Calculated properties

r2SCAN gives an O atom (bonded to 1 In, 1 Ga and 1 Zn; 3.99 Å from the defect) at interstitial H (charge -1; as a hydroxyl; nearest metals Ga at 2.4 Å, Ga at 2.5 Å, Zn at 2.5 Å, Zn at 3.2 Å and In at 3.4 Å) in amorphous InGaZnO4 of low density (4.75 g/cm³) (remark: such values missed their lab check; a learned potential made the glass; metals trap two of the electrons, and in HSE06 such forms are almost never as stable as charge +1; includes a lasting rearrangement of the glass; the sign means little, as η is near 1) a quadrupole coupling C_Q of ¹⁷O of -4.49 MHz and a field-gradient asymmetry η of 0.92.